PBEsol+D3 run on monoclinic CdAl4Sb2As2Se (Pm, #6) (remark: doubtful: it includes the strain energy of another functional's geometry) finished: formation energy = -0.30 eV per atom
r2SCAN+D4 run on Ba4SSe3 (R-3m) finished: calculated smallest direct gap = 2.572 eV
r2SCAN+SOC run on tetragonal Y3Au2Ga (P4/mmm, #123) finished: density of states within about 0.4 eV of the Fermi level = 0.537 states/eV per atom
DFT (LDA) run on orthorhombic ordered PbS0.75Se0.25 (Fmm2, #42), neutral Pb self-interstitial, pure-element reservoirs, 32-atom supercell (remark: doubtful: it includes the strain energy of another functional's geometry) finished: formation energy = 2.69 eV
DFT (LDA) run on monoclinic MgCu2SiS3Se (Cm, #8) finished: calculated widest gap near the Fermi level = 1.218 eV, calculated gap between filled and empty levels = 1.218 eV
r2SCAN+rVV10 run on orthorhombic In7P3As4 (Imm2, #44), neutral As self-interstitial, pure-element reservoirs, 28-atom supercell finished: formation energy = 2.84 eV
DFT-HSE06 run on (11-20) hexagonal AgAuAl2O4 surface (P-6m2, #187), 4.3 Å thick film finished: electron affinity = 3.21 eV
DFT (LDA) run on tetragonal PuCu2Si2 (I4/mmm, #139) (remark: not the ground state) finished: calculated band gap = 0.00 eV